Computed values

Hf$_{2}$TeSe$_{2}$S (#10) (temperature: 300, bands: hse06) was studied in Boltzmann transport at a constant relaxation time (r2SCAN's bands fitted to HSE06's, with spin-orbit coupling), where its Seebeck coefficient α (no doping, 300 K) equals 234 uV/K.
Within Boltzmann transport at a constant relaxation time (r2SCAN's bands fitted to HSE06's, with spin-orbit coupling), Li2LaScMg2Sb4 (P-3m1) (temperature: 300, bands: hse06) is found to have a Seebeck coefficient α (no doping, 300 K) of -38 uV/K.
La$_{2}$GeTe (#166) was studied in Boltzmann transport at a constant relaxation time (r2SCAN's bands fitted to HSE06's, with spin-orbit coupling), where its Seebeck coefficient α (no doping, 300 K) equals -19 uV/K, its electron m*$_{cond}$ at n = 10²⁰ cm⁻³ and 300 K equals 0.19 mₑ, its constant-relaxation-time thermoelectric power for 10²⁰ electrons/cm³ at 300 K equals -24 uV/K, its hole conductivity effective mass m*$_{c}$ (p = 10²⁰ cm⁻³, T = 300 K) equals 0.39 mₑ, its CRTA Seebeck coefficient α at a p-type carrier density of 10²⁰ cm⁻³ and 300 K equals -12 uV/K and its n-type N$_{v}$*K* at 300 K and a carrier density of 10²⁰ cm⁻³ equals 4.1.